Simulation summary

At the PBEsol level, the (10-10) surface of rubidium zinc bromide (RbZnBr3) (P63/mmc) (6.4 Å thick film) shows an electron affinity of 2.24 eV.